Simulation summary

compound & symmetry & method & result \\
\hline
CuSb₂ & Pa3̄ & r²SCAN & bandwidth of hyperbolic dispersion 0.00 eV; C* value in CIELAB colour space 3; lightness in CIE L*a*b* colour space 89; a* (redness/greenness) 0.00; b* component in CIE L*a*b* color space 3; minimum principal-axis plasma energy ħω_p,min 5.24 eV \\
Ca₄O₃ & R3̄m & r2SCAN+rVV10 & bandwidth of hyperbolic dispersion 0.00 eV; C* value in CIELAB colour space 13; lightness in CIE L*a*b* colour space 36; a* (redness/greenness) 13; b* component in CIE L*a*b* color space -1; flat-surface absorptance averaged over the solar spectrum 75 % \\
InCuMg & P6̄2m & r²SCAN & bandwidth of hyperbolic dispersion 0.00 eV; C* value in CIELAB colour space 4; lightness in CIE L*a*b* colour space 88; a* (redness/greenness) -1; b* component in CIE L*a*b* color space -4; minimum principal-axis plasma energy ħω_p,min 5.92 eV \\
Pd₄SiTe & P4/mmm & r²SCAN & bandwidth of hyperbolic dispersion 0.00 eV; C* value in CIELAB colour space 8; lightness in CIE L*a*b* colour space 76; a* (redness/greenness) 5; b* component in CIE L*a*b* color space 6; minimum principal-axis plasma energy ħω_p,min 5.01 eV \\
ThBiSe & P4/nmm & r2SCAN+rVV10 & bandwidth of hyperbolic dispersion 0.62 eV; C* value in CIELAB colour space 7; lightness in CIE L*a*b* colour space 68; a* (redness/greenness) -1; b* component in CIE L*a*b* color space -7; minimum principal-axis plasma energy ħω_p,min 1.51 eV \\
CuYO₃ & P6₃/mmc & r²SCAN & bandwidth of hyperbolic dispersion 0.00 eV; C* value in CIELAB colour space 37; lightness in CIE L*a*b* colour space 65; a* (redness/greenness) -11; b* component in CIE L*a*b* color space 35; flat-surface absorptance averaged over the solar spectrum 68 % \\
NbInS₂ & P6̄m2 & r²SCAN & bandwidth of hyperbolic dispersion 0.28 eV; C* value in CIELAB colour space 6; lightness in CIE L*a*b* colour space 67; a* (redness/greenness) 4; b* component in CIE L*a*b* color space -3; minimum principal-axis plasma energy ħω_p,min 2.64 eV \\
Ga₅PdCa₃ & P6̄2m & r²SCAN & bandwidth of hyperbolic dispersion 0.00 eV; C* value in CIELAB colour space 7; lightness in CIE L*a*b* colour space 80; a* (redness/greenness) 4; b* component in CIE L*a*b* color space 5; minimum principal-axis plasma energy ħω_p,min 3.96 eV \\
GaPd₂ & Pnma & r²SCAN & bandwidth of hyperbolic dispersion 0.00 eV; C* value in CIELAB colour space 7; lightness in CIE L*a*b* colour space 82; a* (redness/greenness) 1; b* component in CIE L*a*b* color space 7; minimum principal-axis plasma energy ħω_p,min 3.53 eV \\
NiBaP & P6̄m2 & r²SCAN & bandwidth of hyperbolic dispersion 0.48 eV; C* value in CIELAB colour space 21; lightness in CIE L*a*b* colour space 70; a* (redness/greenness) 11; b* component in CIE L*a*b* color space 18; minimum principal-axis plasma energy ħω_p,min 0.93 eV \\
Sn₂AgSbTe₄ & Cmmm & r2SCAN+rVV10 & bandwidth of hyperbolic dispersion 0.00 eV; C* value in CIELAB colour space 2; lightness in CIE L*a*b* colour space 88; a* (redness/greenness) 0.00; b* component in CIE L*a*b* color space -2; minimum principal-axis plasma energy ħω_p,min 1.61 eV \\
HgCaNa₂ & P4mm & r2SCAN+rVV10 & bandwidth of hyperbolic dispersion 0.00 eV; C* value in CIELAB colour space 8; lightness in CIE L*a*b* colour space 92; a* (redness/greenness) -1; b* component in CIE L*a*b* color space 8; minimum principal-axis plasma energy ħω_p,min 4.27 eV \\